Compound	Symmetry	Case	Functional	Remark	Result
Co4N	Pm-3m	P substituting for N, 1 in 8	PBEsol+DMFT	-	maximum long-time d-shell magnetic moment in the paramagnetic phase 1.753 Bohr magnetons; highest instantaneous on-site magnetic moment of the d electrons 1.932 Bohr magnetons
Fr2SnI4	I4/mmm, no. 139	-	PET-MAD-S 1.6+D3(BJ) (machine-learned potential)	-	bulk modulus B 14 GPa
FrLiZnPo2	I-4m2, no. 119	-	CAM-B3LYP	-	computed width of the largest electronic gap close to E_F 3.449 eV; computed energy of the lowest unoccupied state relative to the highest occupied state 3.449 eV
CaZn2GaAl	I-4m2, no. 119	Mg incorporated on the Zn sublattice, site fraction 1/10	PBEsol	-	energy of substitution 0.8 eV
CsRbMg2Sb2	P4mm	neutral Cs vacancy, 24-atom cell	r2SCAN	-	mean outward displacement of first-shell atoms from the defect site -0.043 Å; maximum displacement of a host atom from its unrelaxed position 0.150 Å
Cu2ZnBr4	P-42m, no. 111	-	HSE06	-	directionally averaged hole effective mass (harmonic mean) 1.061 m₀
MgZrAuIn	F-43m, no. 216	-	PBEsol	doubtful: the average over energy may be far from the value at the Fermi level itself, and can even change the other way	density of states N(E) averaged over approximately E_F ± 0.4 eV 0.666 states/eV per atom
MoSn5(100) slab	I4/mcm, no. 140	thickness t = 10.7 Å	PBEsol	-	work function Φ 4.4 eV
Ca2IrPt3Al4	C222, no. 21	Sn incorporated on the Al sublattice (site 1 of 3), site fraction 1/12	LDA	doubtful: it includes the strain energy of another functional's geometry	energy of substitution 0.8 eV
Pd5CdP	P4/mmm, no. 123	As incorporated on the P sublattice, site fraction 1/4	PBEsol+DMFT	-	maximum long-time d-shell magnetic moment in the paramagnetic phase 0.015 Bohr magnetons; highest instantaneous on-site magnetic moment of the d electrons 0.678 Bohr magnetons
Sn2Bi3InSe8	C2/m, no. 12	S incorporated on the Se sublattice (next to 3 Bi), 12.5% S doping	TM	-	computed width of the largest electronic gap close to E_F 0.487 eV; computed energy of the lowest unoccupied state relative to the highest occupied state 0.487 eV
Ba2HgAsBi(100) slab	Cmc21, no. 36	thickness t = 7.2 Å	r2SCAN	-	computed energy gap 0.9 eV
ordered Ga0.125Al0.875As0.5Sb0.5	R3, no. 146	neutral antisite Ga on the As sublattice (next to 3 Al and 1 Ga), 32-atom simulation cell, with respect to the elemental phases	LDA	doubtful: it includes the strain energy of another functional's geometry	defect formation energy 1.3 eV
Na2CoSe2	Ibam, no. 72	neutral antisite Se on the Co sublattice, 30-atom simulation cell, with respect to the elemental phases	PBEsol	not the ground state; doubtful	defect formation energy 0.6 eV
TaMoN(010) slab	Cm, no. 8	thickness t = 4.4 Å	HSE06	doubtful: it includes the strain energy of another functional's geometry	surface energy 2.7 J m-2
WRuO4	Cmmm, no. 65	neutral antisite Ru on the W sublattice, supercell of 24 atoms	r2SCAN	-	mean outward displacement of first-shell atoms from the defect site 0.055 Å; maximum displacement of a host atom from its unrelaxed position 0.126 Å